Simulation summary

A Mo_{Ta} center in TaRh (space group P4/nmm, no. 129) (1 in 16) was studied in HSE06 (remark: doubtful: it includes the strain energy of another functional's geometry), where its substitution energy equals 0.92 eV. Within PBEsol, Ge substituting for Zn in spinel ZnGa2O4 (space group Fd-3m) (1 in 4) is found to have a substitution energy of 2.29 eV. A neutral Sn vacancy (site 4 of 4) in Sn4GeSi9 (space group Cm) (42-atom cell, from the pure elements) was studied in PET-OMAD-S (machine-learned potential) (remark: doubtful: a label or description may not fit the structure that was computed), where its formation energy equals 1.63 eV. Within SevenNet-0 (machine-learned potential), Sr2LaLuF10 (space group C2, no. 5) (remark: doubtful: the cell and its end members may not have kept one structure) is found to have an energy of mixing from SrLuF5 and SrLaF5 in the C2/c structure of 11.21 meV/atom. A S_{O} center (site 3 of 4) in Ba2WO5 (space group Pnma, no. 62) (1 in 20) was studied in PBEsol, where its substitution energy equals 3.11 eV. A neutral V_{Se} center (next to 3 Bi) in a sheet of BiAsSe3 (45-atom cell) was studied in r2SCAN, where its electron affinity equals 4.75 eV. A film, in (10-10) orientation, of La2Ir (about 11 Å thick) was studied in HSE06, where its density of states within about 0.2 eV of the Fermi level equals 0.831 states/eV per atom. Within PET-OMat-S (machine-learned potential), a neutral Si_{i} center in Zr5Si2As (space group Fmmm, no. 69) (32-atom cell, from the pure elements) is found to have a formation energy of 1.95 eV. A neutral O_{i} center in Ag2CuAlSe4 (space group I-4, no. 82) (32-atom cell) was studied in r2SCAN, where its largest shift of a host atom equals 0.719 Å. A neutral V_{Pb} center in HgPbO3 (space group R-3, no. 148) (40-atom cell) was studied in HSE06, where its calculated gap between filled and empty levels equals 0.000 eV. Within PBEsol, the (010) surface of La3Pt2NiZnSn2 (space group Amm2) (6.5 Å film) is found to have a work function of 2.56 eV. cubic K2GeF6 (110) (8.7 Å film) was studied in HISS, where its calculated smallest direct gap equals 9.641 eV. A neutral N_{i} center in Hf2Pd2Cu2InGa (space group P-4m2, no. 115) (32-atom cell, from the pure elements) was studied in PBEsol, where its formation energy equals -0.27 eV. A Lu_{Ca} center in CaCdPH (space group P63mc, no. 186) (1 in 8) was studied in r²SCAN+SOC (remark: doubtful), where its substitution energy equals 1.05 eV. A film, in (010) orientation, of Cu2SiS3 (about 11 Å thick (on the ordered crystal's own axes), with Se for the outermost S) was studied in PBEsol, where its mean distance to the nearest neighbour equals 2.164 Å, its height between the outermost atoms equals 9.513 Å and its distance from a replaced site to the nearest atom of the rest of the film equals 2.224 Å. A W_{V} center in K3VO8 (space group I-42m, no. 121) (1 in 4) was studied in DD-PBE0 (remark: doubtful), where its calculated widest gap near the Fermi level equals 3.335 eV. A neutral Sb_{Te} center (site 2 of 3) in La2SbTe3 (space group P4/nmm, no. 129) (24-atom cell, from the pure elements) was studied in r2SCAN (remark: doubtful), where its formation energy equals 1.79 eV. Within PBEsol, Sc3Rh4Ga (space group R-3m, no. 166) (remark: doubtful: the average over energy may be far from the value at the Fermi level itself, and can even change the other way) is found to have a density of states within about 0.4 eV of the Fermi level of 0.329 states/eV per atom. Within r2SCAN, a neutral Ti_{Al} center in TiMo5Al2 (space group P-4m2, no. 115) (32-atom cell, from the pure elements) is found to have a formation energy of 0.76 eV. Within HSE06, Ni substituting for Si (next to 3 Hf and 6 Pt) in Hf3Pt4Si4 (space group C2/m) (1 in 12) is found to have a density of states within about 0.4 eV of the Fermi level of 0.278 states/eV per atom. Within PBEsol, FeRh5Ga4 (110) (space group P4/mmm, no. 123) (8.4 Å film) is found to have a density of states within about 0.2 eV of the Fermi level of 0.507 states/eV per atom, a spin polarisation near the Fermi level of -3.45 % and a largest spin moment on one atom of 3.247 μB. Within HSE06, Bi substituting for Ta in a sheet of Hf2TaSSe5 (1 in 5) is found to have a density of states within about 0.4 eV of the Fermi level of 0.132 states/eV per atom. Within RS-DDH, MgCd3S4 (space group P3m1, no. 156) is found to have a calculated widest gap near the Fermi level of 2.754 eV and a calculated gap between filled and empty levels of 2.754 eV. An In_{Pd} center in TaPd (space group P4/nmm, no. 129) (1 in 16) was studied in HSE06, where its density of states within about 0.4 eV of the Fermi level equals 0.453 states/eV per atom.